When BeWO4 (F-43m) is calculated with DFT-LDA (remark: doubtful), the direction-averaged hole mass m<sub>h</sub> (harmonic mean) is 2.313 m_e.

When wurtzite ZnTe is calculated with GGA-PBEsol, the volumetric mass density is 5.732 g cm⁻³, the average nearest-neighbor distance ⟨d<sub>NN</sub>⟩ is 2.627 Å, the lattice parameter along the a axis is 4.280 Å, the length of lattice vector c is 7.046 Å and the average distance from the Zn site to its 4 nearest neighbors is 2.628 Å. Measurements on it find a = 4.31, c = 7.09 Å (hexagonal high-temperature form, high-temperature form, above 430 C). Measurements on ZnTe (sphalerite, F-43m) find a density of 5.668 g/cm³.

We ran PET-OMAD-S (machine-learned potential) on CaMgGe<sub>2</sub>O<sub>6</sub> (R-3, No. 148) (remark: without LO-TO splitting) and found that its highest phonon wavenumber at q = 0 (without LO–TO splitting) is 639 cm⁻¹.

When antifluorite Li<sub>2</sub>Te (+1.2% uniaxial strain along [111]) is calculated with HSE, the calculated lowest direct band-gap energy E<sub>dir</sub> is 3.888 eV.